We ran PBEsol0 on ordered Hg0.8Mg0.2Se0.2Te0.8 [R3m, no. 160] and found that its calculated band gap Eg is 0.6 eV.